First-principles data

Q: What does r2SCAN meta-GGA give for copper dialuminide (I4/mcm, No. 140) (C16 structure, in shear on (110) along [001], other stresses relaxed)?
A: The interatomic distance of the Al-Al neighbours stretched most by the load at 0% strain in shear is 2.850 Å, the interatomic distance of the Al-Al neighbours stretched most by the load at 1.4% strain in shear is 2.849 Å, the interatomic distance of the Al-Al neighbours stretched most by the load at 3.5% strain in shear is 2.850 Å, the interatomic distance of the Al-Al neighbours stretched most by the load at 7% strain in shear is 2.861 Å, the interatomic distance of the Al-Al neighbours stretched most by the load at 10.5% strain in shear is 2.881 Å and the interatomic distance of the Al-Al neighbours stretched most by the load at 14% strain in shear is 2.919 Å.

Task: estimate the r2SCAN meta-GGA result for AlTi2N (P6_3/mmc, No. 194) (MAX-phase structure, in tension along [2-1-10], other stresses relaxed).
Answer: bond length d of the most stretched Al–Al pair at a tensile strain of 0% 2.976 Å, bond length d of the most stretched Al–Al pair at a tensile strain of 1% 3.006 Å, bond length d of the most stretched Al–Al pair at a tensile strain of 2.5% 3.051 Å, bond length d of the most stretched Al–Al pair at a tensile strain of 5% 3.125 Å, bond length d of the most stretched Al–Al pair at a tensile strain of 7.5% 3.199 Å and bond length d of the most stretched Al–Al pair at a tensile strain of 10% 3.274 Å